{"formula": "bare Cu(111) versus amorphous HfO2 with 6.7 OH per nm²", "case": "initial uptake of HfI4 after the inhibitor 3-hexyne (100 Pa; a full layer wherever it stays), precursor at 10 Pa", "xc": "transition-state theory on optB88-vdW//r2SCAN+rVV10 (no better than guessing on published processes)", "remark": "r2SCAN+rVV10 missed its lab check on sticking probabilities; first steps on ideal surfaces, not a film's selectivity; one patch of a glass that a learned potential made; this approach missed its lab check on selectivity; uptake on Cu(111) is rough; uptake on HfO2 may be too high", "log10 of the uptake rate on Cu(111) over that on HfO2 (150 °C)": 0.0, "log10 of the uptake rate on Cu(111) over that on HfO2 (250 °C)": 0.0, "log10 of the uptake rate on Cu(111) over that on HfO2 (350 °C)": -0.8}